First-principles data

HSEsol gives Mg3Si2S7 (space group P1) a formation energy from the elements of -1.13 eV atom⁻¹. r2SCAN gives Th2N2Se (space group P-3m1) a magnetization M of 0.00 Bohr magnetons per atom.